First-principles data

crystal; system; functional; remark; intensity-weighted ⟨ν̃_harm⟩ [cm-1]; harmonic wavenumber ν̃ of the deuterated analogue (D instead of H) [cm-1]
Mo(110)-(2×1)-O with O in threefold hollows at half-monolayer coverage; "band of the in-plane vibration of H bonded to three Mo (mixed with the up-and-down vibration of H bonded to three Mo; the higher in wavenumber of 2 such; 2 modes per cell) at the reacting site after the step H2 → H* + H* (H2 dissociates at a bond to H), 1.1 nm² cell"; r2SCAN+rVV10; "such values missed their lab check in r2SCAN+rVV10; the product may have lower forms"; 845; 601